Computed values

Crystal, Space group, System, Method, Remark, Work function [eV]
NiPt8 (100) surface, I4/mmm, t_film = 16.5 Å, HSE06, doubtful, 5.11
Mn2BaPAs (100) surface, I4mm, t_film = 5.7 Å, optB88-vdW, -, 3.02
Co3IrRu, -, "(010) surface slab, about 7 Å thick, orientation given in the ordered crystal's axes, with rhodium in place of the outermost cobalt", HSE06, doubtful, 4.97
Pd2CrO6, -, 2D sheet, TPSS, -, 7.32